O vacancy in Bi4V2O11 in Cm (site 2a at 0.92 0 0.75) was studied in r2SCAN with HSE06 band edges (remark: further charges may be stable; The perfect crystal gains by a distortion that a defect or a carrier set off in another calculation, so it is probably unstable at 0 K, and these numbers are for the undistorted form), where its E(2+/+) - E_VBM equals 2.14 eV and its E_CBM - E(2+/+) equals 1.56 eV.
Within HSE06, F_O in antiperovskite Ca3SnO in #221 is found to have an E(+/0) - E_VBM of 0.37 eV and an E_CBM - E(+/0) of 0.00 eV.
A F_O-La_Hf pair in HfSiO4 in #141 was studied in PBE0 (remark: the host may rearrange around F_O–La_Hf(-2)), where its E(0/2-) - E_VBM equals 6.21 eV.
Within r2SCAN with HSE06 band edges, N on O's site in Sr2SmSbO6 in P21/c (site 4e at 0.27 0.69 0.04) (remark: 4f levels left out) is found to have an E(3+/2+) - E_VBM of 0.47 eV, an E_CBM - E(3+/2+) of 5.16 eV, an E(2+/+) - E_VBM of 1.38 eV, an E_CBM - E(2+/+) of 4.25 eV, an E(+/0) - E_VBM of 1.50 eV and an E_CBM - E(+/0) of 4.13 eV.
Within DD-RSH-CAM, O_i in K2Na4Be2O5 in #136 (remark: further charges may be stable) is found to have an E(0/2-) - E_VBM of 4.55 eV and an E_CBM - E(0/2-) of 2.07 eV.
Within r²SCAN, C on Si's site next to a vacancy of Si in alpha-quartz SiO2 in P3221 (remark: the host may rearrange around C_Si–v_Si(-1); C_Si–v_Si(-2) has rearranged away from the named sites; the host may rearrange around C_Si–v_Si(-2); C_Si–v_Si(-2) may not be converged; C_Si–v_Si can rearrange into a lower defect) is found to have an E(-/2-) - E_VBM of 3.10 eV.
Within r2SCAN with HSE06 band edges, H_i in MgHgSi2P4 in #82 is found to have an E(+/-) - E_VBM of 1.54 eV and an E_CBM - E(+/-) of 0.66 eV.
Within DD-RSH-CAM, Dy on Ru's site in Ru3Al2Si3 in P-1 (site 2i at 0.04 0.29 0.42) (remark: further charges may be stable; 4f levels left out) is found to have an E(+/0) - E_VBM of 0.05 eV, an E_CBM - E(+/0) of 0.37 eV, an E(0/-) - E_VBM of 0.10 eV and an E_CBM - E(0/-) of 0.32 eV.
Sn_In in Li4InAsO6 in #5 was studied in DD-RSH-CAM, where its E(+/-) - E_VBM equals 5.49 eV and its E_CBM - E(+/-) equals 1.24 eV.
Within r2SCAN+rVV10 with HSE06 band edges, Li_Mg in MgInAlTe4 in #82 (remark: further charges may be stable) is found to have an E(0/-) - E_VBM of 0.35 eV and an E_CBM - E(0/-) of 1.83 eV.
Tl_Pb in PbAs2O6 in #162 was studied in r2SCAN with HSE06 band edges, where its E(+/0) - E_VBM equals 1.01 eV, its E_CBM - E(+/0) equals 2.85 eV, its E(0/-) - E_VBM equals 1.44 eV and its E_CBM - E(0/-) equals 2.42 eV.
Within r2SCAN with HSE06 band edges, interstitial Ca in wollastonite (CaSiO3) in P-1 (remark: further charges may be stable) is found to have an E(2+/+) - E_VBM of 5.68 eV, an E_CBM - E(2+/+) of 0.99 eV, an E(+/0) - E_VBM of 5.93 eV and an E_CBM - E(+/0) of 0.73 eV.